1. TiSi2 in Cmcm, stoichiometric crystal: r2SCAN + transition-state theory with r2SCAN vibrations (remark: this method missed its lab check on diffusion in compounds; leaves out a mechanism that could be faster; a lower path may exist) E_a(D_f.u., ∥ b, 300 °C) for net transport of whole formula units, non-tracer 5.12 eV, base-10 logarithm of the formula-unit diffusion coefficient for net, non-tracer transport along [010], in cm²/s, at 100 °C -66.6, base-10 logarithm of the formula-unit diffusion coefficient for net, non-tracer transport along [010], in cm²/s, at 300 °C -42.5, base-10 logarithm of the formula-unit diffusion coefficient for net, non-tracer transport along [010], in cm²/s, at 400 °C -35.8, pre-exponential factor of the net-transport (non-tracer) diffusion coefficient of whole formula units along the b axis 300 cm²/s, b-axis activation volume for net diffusive transport of whole formula units (not tracer diffusion) 1.78 atomic volumes
2. dipalladium silicide in P6̄2m, stoichiometric composition: RPBE + transition-state theory with r2SCAN vibrations (remark: the same calculation in r2SCAN missed its lab check on diffusion in compounds; a lower path may exist; may depend on the cell's size; the crystal distorts easily, so it may depend on the cell) activation energy for net-transport (non-tracer) diffusion of whole formula units in the basal plane at 300 °C 2.76 eV